{"formula": "GaSb", "sg": "R-3m", "case": "neutral Sb vacancy, 28-atom cell, Ga-rich", "xc": "r2SCAN+D3(BJ)-ATM", "defect formation energy [eV]": 2.4}
{"formula": "MgZr2In", "sg": "I4/mmm", "case": "(100) surface, 6.5-Å-thick slab", "xc": "DFT (PBEsol)", "surface energy [J m-2]": 1.5}
{"formula": "HfZr4Se10", "sg": "C2/m", "case": "neutral Se interstitial, 30-atom cell, from the pure elements", "xc": "r2SCAN+D3(BJ)", "defect formation energy [eV]": 1.5}
{"formula": "Pt5Zn4Ga", "sg": "P4/mmm", "case": "(101) surface, 11.2-Å-thick slab", "xc": "DFT (PBEsol)", "surface energy [J m-2]": 1.8}
{"formula": "Ta9Co2S6", "sg": "P-62m", "xc": "PBEsol+DMFT", "maximum long-time d-shell magnetic moment in the paramagnetic phase [μB]": 0.173, "max. d-shell μ_inst [μB]": 1.456}
{"formula": "Zr6MoAg", "sg": "C2/m", "case": "(100) surface, 7.0-Å-thick slab", "xc": "DFT (r2SCAN)", "avg. NN distance rNN [Å]": 2.877, "extent of the slab's atomic coordinates along the surface normal [Å]": 4.740, "closest atom–atom distance [Å]": 2.781}
{"formula": "MgCd2Y3Au2Ag", "sg": "Amm2", "xc": "DFT (LDA)", "remark": "doubtful: it includes the strain energy of another functional's geometry", "formation energy from the elements [eV per atom]": -0.6}
{"formula": "RhPtPd4", "case": "(001) slab, about 13 Å thick, orientation given in the ordered crystal's axes, with nickel in place of the outermost palladium", "xc": "HSE12s", "electronic density of states near the Fermi level (within about 0.2 eV) [states/eV per atom]": 0.447, "spin polarization near the Fermi level [%]": -54.81, "largest on-site spin moment [μB]": 1.819}
{"formula": "Ag5Sn", "sg": "R32", "case": "copper at the silver position (CuAg) (next to 10 Ag and 2 Sn), 1 of 20 replaced", "xc": "hybrid DFT (HSE06)", "ΔE_sub [eV]": 0.2}
{"formula": "HfV8MoW2", "sg": "P3m1", "xc": "PET-OMat-S (machine-learned potential)", "atomic volume [A^3/atom]": 15}
{"formula": "Ni2AuCu", "sg": "P4mm", "case": "(110) surface, 3.8-Å-thick slab", "xc": "hybrid DFT (HSE06)", "remark": "doubtful", "work function φ [eV]": 4.8}
{"formula": "Sr3Mg2Cu2As4", "sg": "P-3m1", "case": "calcium at the magnesium position (CaMg), 1 of 8 replaced", "xc": "DFT (PBEsol)", "ΔE_sub [eV]": -0.1}
{"formula": "Zr5Si2As", "sg": "Fmmm", "case": "neutral native silicon interstitial (Si_{i}), 32-atom host supercell", "xc": "DFT (r2SCAN)", "maximum change in position of a host atom [Å]": 0.906}
{"formula": "Rb2Zn3S4", "sg": "Ibam", "case": "antimony at the sulfur position (SbS), 1 of 16 replaced", "xc": "DFT (LDA)", "remark": "doubtful: it includes the strain energy of another functional's geometry", "ΔE_sub [eV]": 3.2}
{"formula": "InAlO2", "sg": "R-3m", "case": "silicon at the aluminum position (SiAl), 1 of 7 replaced", "xc": "PET-OMAD-S (machine-learned potential)", "ΔE_sub [eV]": 0.6}
{"formula": "AgHgSBr", "sg": "Pmma", "case": "As substituting for S, 1 in 8", "xc": "DFT (LDA)", "computed largest spacing between adjacent energy levels near the Fermi level [eV]": 0.795, "computed occupied-unoccupied gap [eV]": 0.000}